SnIn2AgAu2 [P-4m2, #115], -1.5% biaxial strain in the (001) plane; r²SCAN+SOC; average volume per atom: 22.8 Å^3/atom
K2MoF5 [P4/mmm]; DFT (PBEsol) (remark: not the ground state; doubtful: two programs disagree under PBEsol); highest spin magnetic moment among all atomic sites: 1.850 μ_B